DFT results

With r2SCAN+rVV10, we obtain for Ir substituting for Ca in scheelite-type CaMoO4 (I41/a) (1 in 8) a substitutional energy of 10.5 eV.